Simulation summary

At the r²SCAN level, Pd4YLaSi4 in P4/mmm, #123 shows a CIE 1976 lightness of 74, a CIE 1976 a* coordinate of 5, a b* of 8 and a CIELAB chroma C* of 9.
According to r²SCAN, Au6Ca2Ge in P-3m1, #164 has a CIE 1976 lightness of 87, a CIE 1976 a* coordinate of -3, a b* of 6 and a CIELAB chroma C* of 6.
According to r²SCAN, Al4AuPdBa2 in Amm2, #38 has a CIE 1976 lightness of 72, a CIE 1976 a* coordinate of 3, a b* of 3 and a CIELAB chroma C* of 5.
At the r²SCAN level, BiNi4Mg in F-43m, #216 shows a CIE 1976 lightness of 81, a CIE 1976 a* coordinate of 2, a b* of 6 and a CIELAB chroma C* of 6.
At the r²SCAN level, Zn2Cu3Sr in Cmcm, #63 shows a CIE 1976 lightness of 87, a CIE 1976 a* coordinate of 2, a b* of 6 and a CIELAB chroma C* of 6.
According to r²SCAN, AlPdHf in P-62c, #190 has a CIE 1976 lightness of 80, a CIE 1976 a* coordinate of -2, a b* of 3 and a CIELAB chroma C* of 3.
According to r²SCAN, W3Ge in Pm-3n has a CIE 1976 lightness of 79, a CIE 1976 a* coordinate of -3, a b* of 0.00 and a CIELAB chroma C* of 3.
According to r2SCAN+rVV10, In3Bi3S8 in R-3m, #166 has a CIE 1976 lightness of 59, a CIE 1976 a* coordinate of 2, a b* of -5 and a CIELAB chroma C* of 5.